Relaxed structures from a DFT study of interstitial H near the interface of amorphous Al2O3 on β-Ga2O3(-201)

They can include metastable forms and reference structures, such as a clean host or a free molecule. Learned potentials proposed many of the starting structures, and made any amorphous part.

A periodic cell (Al48Ga60HO162, charge +1), relaxed in r2SCAN:
271
Lattice="10.5862 0 0 0.3246 10.5813 0 0 0 25.3893" pbc="T T T"
Al 0.461 9.922 0.029
Ga 5.973 8.669 0.127
Ga 3.682 6.648 0.216
Ga 9.881 2.245 0.347
Ga 7.831 0.132 0.422
Ga 1.692 4.226 0.442
O 3.38 4.847 0.827
O 5.45 6.933 0.792
O 7.604 9.067 1.045
O 0.987 2.664 1.092
O 0.398 5.505 1.076
O 4.766 9.941 1.108
O 9.593 0.459 1.183
O 3.885 1.901 1.241
O 6.21 4.007 1.161
O 8.39 6.124 1.166
O 6.655 1.421 1.27
O 2.615 7.68 1.288
O 10.491 8.482 1.313
O 1.852 10.42 1.316
O 8.823 3.374 1.418
Ga 6.464 5.873 2.019
Ga 4.346 3.751 2.085
Ga 2.084 1.592 2.229
Ga 1.044 7.175 2.242
Ga 8.697 8.014 2.185
Ga 3.218 9.266 2.163
Ga 5.077 0.781 2.416
Ga 7.278 2.887 2.479
Ga 9.392 4.935 2.476
Ga 10.849 10.104 2.629
O 4.948 5.297 3.134
O 2.774 3.197 3.173
O 7.13 7.347 3.164
O 3.325 0.376 3.3
O 5.513 2.515 3.337
O 9.902 6.707 3.261
O 7.675 4.627 3.359
O 2.076 6.025 3.435
O 4.291 8.183 3.425
O 1.496 8.824 3.408
O 0.639 1.065 3.496
O 9.268 9.435 3.463
O 6.458 10.25 3.522
O 8.33 1.761 3.612
O 10.527 3.925 3.582
Ga 3.791 6.487 3.948
Ga 5.995 8.525 4.01
Ga 10.019 2.256 4.146
Ga 1.668 4.349 4.067
Ga 7.803 0.092 4.154
Ga 3.204 0.519 5.149
Ga 9.762 6.883 5.126
Ga 5.391 2.644 5.189
Ga 7.573 4.766 5.201
Ga 1.39 8.955 5.243
O 4.899 0.963 5.736
O 9.273 5.212 5.74
O 7.08 3.087 5.768
O 0.854 7.284 5.751
O 3.071 9.436 5.764
O 1.507 4.486 5.939
O 3.676 6.601 5.866
O 5.87 8.705 5.9
O 7.695 0.262 6
O 2.08 1.711 5.977
O 9.889 2.39 6.001
O 4.241 3.835 5.955
O 6.424 5.955 5.954
O 8.619 8.057 5.952
O 10.804 10.166 5.987
Ga 4.866 5.381 6.936
Ga 1.913 6.233 6.945
Ga 7.064 7.491 6.95
Ga 4.111 8.345 6.929
Ga 0.515 1.135 6.981
Ga 8.12 2.024 7.006
Ga 2.694 3.25 6.972
Ga 10.31 4.143 6.978
Ga 9.243 9.591 6.982
Ga 6.268 10.481 6.968
O 9.329 0.782 8.007
O 6.562 1.443 8.024
O 0.944 2.906 8.005
O 8.757 3.564 8.018
O 3.119 5.023 7.989
O 0.368 5.658 8.012
O 5.288 7.119 7.975
O 2.543 7.773 7.965
O 7.468 9.234 7.992
O 4.735 9.88 7.987
O 1.548 0.071 8.226
O 3.726 2.202 8.24
O 5.896 4.331 8.238
O 8.092 6.435 8.219
O 10.275 8.533 8.226
Ga 3.254 0.498 8.735
Ga 5.418 2.648 8.786
Ga 7.601 4.762 8.767
Ga 9.791 6.853 8.775
Ga 1.392 8.962 8.755
Ga 2.982 5.173 9.837
Ga 5.183 7.265 9.828
Ga 7.351 9.386 9.846
Ga 9.201 0.929 9.855
Ga 0.816 3.051 9.854
O 0.314 1.373 10.418
O 6.866 7.705 10.426
O 9.038 9.831 10.423
O 2.514 3.5 10.458
O 4.664 5.604 10.46
O 5.864 0.018 10.616
O 3.135 0.634 10.61
O 8.039 2.131 10.638
O 10.237 4.247 10.622
O 7.502 4.899 10.648
O 9.67 7.004 10.65
O 4.013 8.446 10.603
O 1.257 9.103 10.623
O 5.278 2.815 10.678
O 1.835 6.351 10.661
Ga 1.347 0.28 11.625
Ga 3.53 2.333 11.594
Ga 8.701 3.662 11.648
Ga 5.795 4.565 11.601
Ga 2.452 7.9 11.634
Ga 4.653 9.971 11.61
Ga 6.496 1.539 11.662
Ga 0.256 5.783 11.661
Ga 7.912 6.659 11.698
Ga 10.088 8.749 11.651
O 2.002 1.819 12.626
O 10.717 10.285 12.633
O 4.732 1.222 12.725
O 6.906 3.311 12.741
O 6.336 6.073 12.678
O 8.545 8.184 12.67
O 2.884 9.625 12.653
O 7.531 0.456 12.841
O 9.725 2.584 12.835
O 4.131 4.049 12.77
O 1.292 4.685 12.836
O 9.123 5.417 12.753
O 0.692 7.537 12.78
O 5.7 8.928 12.824
O 3.469 6.897 12.936
Ga 9.233 0.901 13.357
Ga 0.836 2.999 13.394
Ga 5.185 7.285 13.444
Ga 7.385 9.36 13.424
Ga 2.834 5.314 13.529
H 4.627 3.832 13.581
Al 2.784 9.724 14.43
Al 4.675 1.175 14.54
Al 6.939 3.34 14.553
Al 9.149 5.498 14.579
Al 0.544 7.658 14.6
O 4.447 10.123 14.925
O 6.307 1.732 14.985
O 1.297 0.253 15.127
O 8.575 3.873 15.057
O 0.2 5.975 15.1
O 9.091 0.982 15.188
O 0.756 2.932 15.221
O 5.647 4.474 15.158
O 2.154 8.23 15.156
O 3.537 2.312 15.339
O 2.884 5.062 15.302
O 8.009 6.667 15.29
O 5.333 7.351 15.292
O 7.263 9.48 15.26
O 9.972 8.761 15.4
Al 6.433 6.048 15.887
Al 1.852 1.71 16.011
Al 7.302 0.668 16.129
Al 4.046 3.876 16.147
Al 9.646 2.736 16.218
Al 5.555 9.037 16.169
Al 10.495 10.357 16.181
Al 8.45 8.29 16.433
Al 1.341 5.153 16.477
O 5.626 0.127 17.04
O 7.958 2.278 17.026
Al 2.329 8.307 16.974
O 0.113 1.382 17.119
O 10.469 4.174 17.193
O 8.713 10.207 17.245
O 1.489 6.779 17.347
O 6.739 8.073 17.337
O 3.945 9.036 17.25
O 2.639 4.151 17.442
O 6.925 5.226 17.356
O 1.038 9.47 17.442
O 2.608 1.031 17.54
O 5.085 3.511 17.672
O 9.299 7.176 17.696
Al 4.088 0.126 17.922
Al 6.971 3.385 18.091
Al 1.076 0.432 18.293
Al 8.191 5.927 18.349
Al 3.8 4.099 18.747
Al 0.315 7.399 18.704
Al 7.785 0.502 18.845
Al 10.202 4.088 18.931
O 8.446 4.24 18.976
Al 6.612 8.246 19.119
O 6.62 1.888 19.153
O 10.694 5.728 19.561
O 2.093 7.891 19.616
O 4.367 0.423 19.666
O 4.163 5.549 19.665
O 7.466 6.778 19.715
O 4.909 8.324 19.712
O 7.535 9.604 19.716
O 9.14 0.668 19.897
O 0.457 2.853 19.858
O 10.291 8.569 19.922
O 1.164 0.156 19.958
O 3.478 2.913 20.007
Al 3.595 7.162 20.125
Al 5.213 2.043 20.282
Al 1.93 3.047 20.829
Al 4.408 9.696 20.803
Al 10.523 1.254 20.913
Al 1.224 9.086 20.855
Al 9.052 9.578 20.882
O 5.808 3.699 20.959
Al 5.026 5.28 21.343
Al 0.321 5.801 21.313
Al 7.981 6.471 21.393
O 1.66 4.639 21.673
O 9.236 5.215 21.835
O 4.082 6.842 21.807
O 2.909 9.405 21.77
O 8.64 8.008 21.926
O 10.597 10.216 21.925
O 5.398 1.453 21.976
O 1.563 1.801 21.961
O 0.903 7.308 22
O 6.403 6.22 22.077
O 5.54 9.296 22.089
O 9.49 2.189 22.24
O 8.141 10.527 22.323
Al 6.157 0.047 22.753
Al 5.605 3.114 22.764
O 4.287 4.385 22.764
Al 5.48 7.622 22.833
Al 8.888 3.716 22.901
Al 9.256 0.628 23.223
Al 2.647 4.74 23.174
O 7.189 3.685 23.49
Al 3.1 9.39 23.562
Al 1.736 1.7 23.685
Al 0.977 7.352 23.736
Al 8.623 8.27 23.678
O 6.915 7.943 23.997
O 3.054 0.511 24.105
O 2.061 3.387 24.156
O 2.189 6.112 24.219
O 9.864 7.021 24.241
O 4.264 8.136 24.194
O 1.523 8.934 24.266
O 0.235 1.01 24.364
O 5.269 2.399 24.411
O 9.752 4.126 24.413
O 9.409 9.709 24.409
O 6.199 10.48 24.509
O 8.258 1.657 24.682
Al 4.487 0.954 25.148
Al 6.817 2.865 25.146
Al 9.582 5.64 25.299

A periodic cell (Al48Ga60HO162, charge -1), relaxed in r2SCAN:
271
Lattice="10.5862 0 0 0.3246 10.5813 0 0 0 25.3893" pbc="T T T"
Al 0.463 9.941 0.026
Ga 5.972 8.683 0.125
Ga 3.682 6.66 0.216
Ga 9.88 2.257 0.342
Ga 7.829 0.146 0.415
Ga 1.691 4.237 0.446
O 3.38 4.858 0.826
O 5.451 6.941 0.786
O 7.607 9.079 1.037
O 0.984 2.673 1.087
O 0.401 5.518 1.072
O 4.767 9.952 1.105
O 9.594 0.47 1.178
O 3.882 1.912 1.24
O 6.206 4.023 1.165
O 8.391 6.135 1.16
O 6.653 1.435 1.266
O 2.612 7.693 1.283
O 10.492 8.492 1.307
O 1.852 10.429 1.313
O 8.808 3.388 1.401
Ga 6.457 5.881 2.023
Ga 4.342 3.761 2.089
Ga 2.079 1.6 2.229
Ga 1.042 7.186 2.247
Ga 8.694 8.023 2.182
Ga 3.216 9.275 2.168
Ga 5.07 0.791 2.421
Ga 7.271 2.896 2.486
Ga 9.382 4.946 2.477
Ga 10.845 10.109 2.627
O 4.941 5.308 3.13
O 2.764 3.209 3.161
O 7.124 7.358 3.151
O 3.317 0.383 3.296
O 5.503 2.525 3.333
O 9.898 6.714 3.257
O 7.668 4.637 3.356
O 2.078 6.025 3.421
O 4.293 8.182 3.409
O 1.491 8.829 3.407
O 9.262 9.443 3.449
O 0.632 1.074 3.483
O 6.462 10.25 3.499
O 8.333 1.758 3.586
O 10.527 3.923 3.558
Ga 3.786 6.493 3.961
Ga 5.991 8.532 4.013
Ga 10.013 2.261 4.147
Ga 1.662 4.355 4.074
Ga 7.798 0.096 4.153
Ga 9.755 6.883 5.133
Ga 3.19 0.526 5.157
Ga 5.372 2.652 5.196
Ga 7.556 4.771 5.209
Ga 1.379 8.953 5.252
O 4.898 0.955 5.698
O 7.078 3.077 5.73
O 9.267 5.203 5.712
O 0.855 7.272 5.731
O 3.07 9.43 5.735
O 4.213 3.85 5.923
O 1.488 4.489 5.931
O 6.402 5.97 5.927
O 3.664 6.609 5.86
O 8.605 8.059 5.933
O 5.865 8.714 5.886
O 7.689 0.257 5.986
O 2.053 1.722 5.95
O 9.866 2.387 5.987
O 10.787 10.168 5.968
Ga 4.847 5.386 6.945
Ga 4.097 8.354 6.936
Ga 0.499 1.135 6.986
Ga 8.107 2.025 7.006
Ga 2.674 3.257 6.979
Ga 10.286 4.143 6.983
Ga 1.897 6.232 6.967
Ga 7.052 7.492 6.955
Ga 9.232 9.588 6.988
Ga 6.255 10.48 6.966
O 2.525 7.784 7.948
O 9.316 0.773 7.997
O 6.547 1.442 7.979
O 0.904 2.896 7.979
O 8.726 3.574 7.995
O 3.104 5.022 7.981
O 0.343 5.66 7.998
O 5.282 7.137 7.956
O 7.463 9.228 7.978
O 4.712 9.893 7.961
O 1.543 0.053 8.193
O 3.732 2.175 8.167
O 5.906 4.308 8.166
O 8.092 6.418 8.189
O 10.278 8.513 8.202
Ga 3.236 0.503 8.757
Ga 5.406 2.642 8.767
Ga 7.575 4.762 8.797
Ga 9.775 6.846 8.8
Ga 1.381 8.96 8.782
Ga 0.759 3.044 9.847
Ga 5.17 7.281 9.831
Ga 9.192 0.905 9.864
Ga 2.989 5.137 9.878
Ga 7.354 9.362 9.85
O 2.475 3.438 10.332
O 4.701 5.596 10.348
O 0.307 1.347 10.391
O 6.871 7.68 10.399
O 9.051 9.792 10.394
O 3.098 0.636 10.601
O 8.031 2.112 10.601
O 5.293 2.771 10.613
O 10.189 4.243 10.614
O 7.469 4.906 10.648
O 3.997 8.457 10.6
O 1.25 9.087 10.634
O 6.185 10.571 10.567
O 1.829 6.332 10.662
O 9.663 6.989 10.658
Ga 1.348 0.283 11.638
Ga 6.471 1.53 11.625
Ga 3.523 2.405 11.623
Ga 4.645 9.998 11.631
Ga 8.646 3.655 11.673
Ga 5.696 4.537 11.659
Ga 0.241 5.76 11.684
Ga 7.879 6.631 11.717
Ga 2.456 7.879 11.663
Ga 10.077 8.738 11.678
O 4.014 4.075 12.432
O 4.72 1.121 12.635
O 1.988 1.818 12.633
O 10.691 10.297 12.625
O 6.946 3.308 12.68
O 6.304 6.063 12.678
O 8.512 8.181 12.657
O 2.871 9.618 12.668
O 7.515 0.441 12.812
O 9.716 2.571 12.82
O 1.261 4.67 12.845
O 9.096 5.409 12.778
O 0.68 7.525 12.774
O 5.68 8.893 12.816
O 3.456 6.861 12.946
Ga 9.197 0.91 13.364
Ga 0.816 2.991 13.41
Ga 2.934 5.164 13.427
Ga 7.346 9.36 13.418
Ga 5.16 7.256 13.48
H 5.038 2.979 14.009
Al 2.848 9.763 14.446
Al 4.711 1.407 14.484
Al 6.648 3.348 14.505
Al 9.086 5.433 14.62
Al 0.577 7.609 14.59
O 4.497 10.253 14.933
O 6.411 1.647 15.095
O 8.443 3.821 15.097
O 10.748 5.944 15.11
O 2.189 8.235 15.129
O 1.302 0.215 15.174
O 9.114 0.953 15.204
O 0.696 2.878 15.228
O 2.834 5.015 15.229
O 5.641 4.673 15.32
O 8.018 6.67 15.341
O 5.327 7.426 15.308
O 7.294 9.453 15.263
O 10.016 8.725 15.386
O 3.448 2.285 15.487
Al 6.433 6.16 16.039
Al 7.364 0.591 16.135
Al 1.826 1.689 16.065
Al 4.055 3.907 16.084
Al 5.563 9.095 16.131
Al 9.603 2.699 16.203
Al 10.53 10.318 16.168
Al 1.347 5.146 16.434
Al 8.493 8.256 16.409
Al 2.359 8.296 16.926
O 0.129 1.341 17.142
O 5.698 0.051 17.152
O 8.033 2.153 17.206
O 10.476 4.155 17.183
O 3.953 9.045 17.236
O 8.775 10.128 17.233
O 1.515 6.78 17.324
O 6.745 7.99 17.313
O 2.666 4.229 17.445
O 6.96 5.228 17.457
O 1.043 9.404 17.477
O 2.597 0.994 17.606
O 5.107 3.485 17.683
O 9.332 7.175 17.712
Al 4.107 0.128 17.93
Al 6.985 3.393 18.116
Al 1.076 0.379 18.309
Al 8.245 5.928 18.4
Al 3.833 4.116 18.721
Al 0.35 7.438 18.669
Al 7.816 0.594 18.779
Al 10.237 4.089 18.916
O 8.493 4.241 19.035
Al 6.646 8.281 19.082
O 6.622 1.926 19.221
O 10.726 5.741 19.549
O 2.113 7.889 19.644
O 4.364 0.445 19.69
O 4.205 5.559 19.67
O 7.5 6.823 19.732
O 4.939 8.345 19.706
O 7.561 9.648 19.675
O 9.156 0.688 19.886
O 0.479 2.862 19.868
O 10.307 8.574 19.931
O 1.169 0.149 19.982
O 3.498 2.953 20.017
Al 3.63 7.172 20.105
Al 5.206 2.065 20.296
Al 1.949 3.068 20.825
Al 9.053 9.615 20.839
Al 4.415 9.706 20.8
Al 10.537 1.269 20.902
Al 1.232 9.084 20.865
O 5.82 3.722 21.003
Al 5.042 5.301 21.349
Al 0.338 5.826 21.293
Al 7.996 6.507 21.398
O 1.671 4.66 21.679
O 9.253 5.251 21.847
O 4.101 6.869 21.801
O 2.92 9.42 21.784
O 8.646 8.046 21.93
O 10.597 10.241 21.932
O 5.381 1.48 22.002
O 1.586 1.823 21.964
O 0.908 7.326 22.01
O 6.421 6.241 22.088
O 5.548 9.317 22.093
O 9.504 2.215 22.242
O 8.14 10.561 22.316
Al 6.159 0.074 22.747
Al 5.612 3.143 22.777
O 4.299 4.426 22.793
Al 5.491 7.643 22.827
Al 8.899 3.743 22.894
Al 9.261 0.646 23.207
Al 2.651 4.759 23.177
O 7.204 3.709 23.506
Al 3.108 9.409 23.566
Al 1.744 1.717 23.684
Al 0.979 7.37 23.741
Al 8.628 8.295 23.674
O 6.921 7.963 24.001
O 3.06 0.529 24.114
O 2.067 3.405 24.16
O 2.193 6.132 24.223
O 9.866 7.044 24.247
O 4.272 8.155 24.197
O 1.528 8.951 24.27
O 0.242 1.027 24.363
O 5.28 2.426 24.425
O 9.764 4.145 24.411
O 9.412 9.73 24.406
O 6.206 10.5 24.508
O 8.262 1.671 24.681
Al 4.498 0.975 25.149
Al 6.833 2.886 25.156
Al 9.586 5.656 25.297

A periodic cell (Al48Ga60HO162, charge +1), relaxed in r2SCAN:
271
Lattice="10.5862 0 0 0.3246 10.5813 0 0 0 25.3893" pbc="T T T"
Al 0.508 9.927 0.019
Ga 6.008 8.678 0.134
Ga 3.725 6.644 0.239
Ga 9.924 2.251 0.334
Ga 7.871 0.145 0.413
Ga 1.742 4.236 0.39
O 3.426 4.843 0.8
O 5.492 6.934 0.777
O 1.036 2.669 1.028
O 0.466 5.516 1.046
O 7.653 9.071 1.014
O 8.433 6.121 1.142
O 4.802 9.954 1.087
O 9.634 0.471 1.152
O 6.692 1.436 1.242
O 3.915 1.909 1.224
O 6.221 4.025 1.168
O 8.79 3.382 1.339
O 2.636 7.692 1.261
O 10.518 8.492 1.292
O 1.883 10.426 1.292
Ga 6.47 5.872 2.036
Ga 4.361 3.756 2.089
Ga 2.1 1.601 2.21
Ga 1.065 7.182 2.233
Ga 8.719 8.019 2.181
Ga 3.234 9.273 2.163
Ga 5.078 0.787 2.426
Ga 7.28 2.893 2.495
Ga 9.379 4.949 2.474
Ga 10.865 10.108 2.616
O 2.773 3.208 3.145
O 4.947 5.308 3.131
O 7.14 7.358 3.141
O 9.907 6.715 3.241
O 3.325 0.381 3.281
O 5.513 2.518 3.323
O 7.674 4.636 3.345
O 2.088 6.027 3.408
O 4.307 8.178 3.395
O 1.508 8.83 3.39
O 9.278 9.449 3.436
O 0.645 1.081 3.456
O 10.532 3.913 3.517
O 6.476 10.242 3.485
O 8.35 1.754 3.568
Ga 3.791 6.497 3.963
Ga 6 8.528 4.013
Ga 7.808 0.097 4.145
Ga 10.026 2.259 4.141
Ga 1.662 4.358 4.051
Ga 3.16 0.535 5.142
Ga 9.727 6.901 5.117
Ga 5.346 2.661 5.187
Ga 7.533 4.786 5.204
Ga 1.358 8.966 5.235
O 4.866 0.966 5.686
O 7.051 3.091 5.713
O 9.246 5.218 5.69
O 0.825 7.29 5.719
O 3.044 9.443 5.733
O 2.02 1.734 5.931
O 4.186 3.859 5.914
O 1.462 4.502 5.91
O 6.372 5.982 5.915
O 3.638 6.62 5.857
O 8.569 8.072 5.918
O 5.833 8.72 5.886
O 10.759 10.182 5.945
O 7.655 0.272 5.975
O 9.843 2.406 5.974
Ga 4.819 5.397 6.931
Ga 1.864 6.245 6.942
Ga 7.015 7.504 6.949
Ga 4.065 8.364 6.936
Ga 0.463 1.152 6.965
Ga 8.064 2.044 6.995
Ga 2.635 3.269 6.953
Ga 10.251 4.159 6.967
Ga 9.195 9.605 6.963
Ga 6.217 10.496 6.954
O 2.486 7.794 7.942
O 9.279 0.788 7.967
O 6.495 1.466 7.971
O 0.869 2.92 7.976
O 8.685 3.595 7.978
O 3.066 5.036 7.97
O 0.309 5.676 7.987
O 5.235 7.132 7.968
O 7.416 9.245 7.971
O 4.676 9.909 7.963
O 1.496 0.08 8.187
O 3.668 2.204 8.17
O 5.854 4.335 8.184
O 8.039 6.433 8.187
O 10.224 8.537 8.189
Ga 3.191 0.524 8.736
Ga 1.333 8.979 8.739
Ga 5.346 2.666 8.76
Ga 7.534 4.772 8.802
Ga 9.727 6.864 8.765
Ga 9.136 0.927 9.819
Ga 0.69 3.083 9.833
Ga 2.924 5.167 9.836
Ga 5.107 7.244 9.84
Ga 7.273 9.389 9.832
O 0.237 1.385 10.388
O 2.39 3.503 10.403
O 6.785 7.716 10.418
O 8.968 9.831 10.388
O 7.973 2.129 10.54
O 4.601 5.59 10.464
O 5.797 0.026 10.589
O 3.042 0.66 10.594
O 5.154 2.788 10.604
O 10.09 4.249 10.61
O 1.754 6.345 10.649
O 9.588 7.017 10.63
O 3.941 8.461 10.586
O 1.18 9.123 10.597
O 7.393 4.947 10.651
Ga 1.274 0.31 11.591
Ga 6.421 1.594 11.59
Ga 3.45 2.436 11.618
Ga 10.718 5.776 11.625
Ga 2.374 7.909 11.601
Ga 10 8.767 11.623
Ga 4.575 10.019 11.583
Ga 8.514 3.659 11.675
Ga 7.793 6.645 11.694
Ga 5.643 4.503 11.776
O 1.907 1.831 12.63
O 6.828 3.221 12.606
O 8.449 8.205 12.641
O 2.796 9.649 12.626
O 10.625 10.318 12.618
O 4.636 1.208 12.679
O 4.016 3.982 12.717
O 6.233 6.087 12.721
O 0.602 7.571 12.725
O 7.419 0.491 12.847
O 1.138 4.709 12.819
O 8.991 5.434 12.771
O 5.591 8.965 12.829
O 9.604 2.625 12.862
O 3.366 6.911 12.924
Ga 9.121 0.935 13.327
Ga 2.803 5.227 13.31
Ga 0.726 3.017 13.359
Ga 5.078 7.309 13.425
Ga 7.289 9.383 13.385
H 6.606 2.355 14.22
Al 4.54 1.318 14.445
Al 2.707 9.791 14.377
Al 0.45 7.72 14.503
Al 8.926 5.544 14.581
O 4.341 10.269 14.93
O 6.195 1.876 14.998
O 1.222 0.288 15.145
O 10.583 6.087 15.078
O 2.067 8.29 15.094
O 9.016 1.033 15.188
O 0.65 2.943 15.205
O 2.592 5.148 15.155
O 7.914 6.87 15.243
O 7.183 9.587 15.243
O 3.421 2.41 15.306
O 5.205 7.523 15.269
O 9.932 8.846 15.346
O 8.455 4.015 15.369
O 5.5 4.712 15.683
Al 3.825 4.099 15.853
Al 1.788 1.759 16.004
Al 7.266 0.717 16.116
Al 6.372 6.425 16.082
Al 5.472 9.18 16.077
Al 10.486 10.409 16.12
Al 9.585 2.756 16.167
Al 1.143 5.333 16.293
Al 8.454 8.341 16.368
Al 6.9 3.788 16.517
Al 2.298 8.348 16.876
O 5.565 0.202 17.045
O 0.048 1.407 17.129
O 7.874 2.3 17.072
O 10.56 4.243 17.213
O 3.894 9.072 17.222
O 8.668 10.2 17.219
O 7.221 5.411 17.285
O 1.496 6.813 17.3
O 6.666 8.033 17.284
O 3.055 4.179 17.425
O 2.54 1.069 17.543
O 0.994 9.465 17.451
O 9.356 7.28 17.687
Al 4 0.126 17.884
O 5.754 3.523 18.115
Al 1.005 0.44 18.307
Al 8.437 5.927 18.39
Al 4.182 4.064 18.704
Al 0.382 7.48 18.665
Al 7.889 0.353 18.849
Al 10.374 4.074 18.932
O 8.601 4.204 19.131
Al 6.669 8.158 19.092
Al 7.071 3.309 19.327
O 6.751 1.584 19.516
O 10.703 5.765 19.531
O 2.16 7.83 19.638
O 4.315 0.301 19.653
O 4.353 5.513 19.678
O 7.565 6.71 19.72
O 4.972 8.232 19.693
O 7.652 9.466 19.703
O 9.29 0.631 19.822
O 0.626 2.82 19.803
O 1.266 0.109 19.957
O 3.683 2.884 19.984
O 10.369 8.555 19.955
Al 3.656 7.073 20.112
Al 5.136 1.773 20.292
Al 2.092 3.036 20.779
O 6.156 3.746 20.847
Al 4.428 9.561 20.79
Al 0.059 1.221 20.914
Al 1.304 9.047 20.877
Al 9.137 9.544 20.914
Al 5.194 5.292 21.314
Al 0.415 5.811 21.283
Al 8.089 6.485 21.415
O 1.79 4.653 21.584
O 9.339 5.218 21.839
O 4.168 6.797 21.811
O 2.963 9.359 21.796
O 1.677 1.809 21.927
O 10.667 10.219 21.926
O 5.414 1.464 22.005
O 0.975 7.303 22.005
O 8.723 8.015 21.964
O 5.619 9.28 22.047
O 6.509 6.233 22.097
O 9.572 2.198 22.189
O 8.198 10.566 22.268
O 4.402 4.287 22.597
Al 6.22 0.029 22.741
Al 5.724 3.077 22.801
Al 5.552 7.626 22.849
Al 8.991 3.715 22.903
Al 2.78 4.75 23.103
Al 9.312 0.638 23.211
O 7.284 3.693 23.484
Al 3.154 9.399 23.589
Al 1.809 1.715 23.668
Al 1.053 7.338 23.743
Al 8.691 8.249 23.724
O 6.973 7.952 24.002
O 3.121 0.525 24.093
O 2.166 3.411 24.094
O 2.3 6.107 24.166
O 9.936 7.005 24.241
O 4.333 8.157 24.182
O 0.297 1.019 24.325
O 1.574 8.93 24.263
O 5.362 2.417 24.427
O 9.851 4.119 24.403
O 9.462 9.715 24.383
O 6.252 10.485 24.485
O 8.318 1.65 24.641
Al 4.555 0.966 25.154
Al 6.91 2.882 25.198
Al 9.643 5.628 25.304
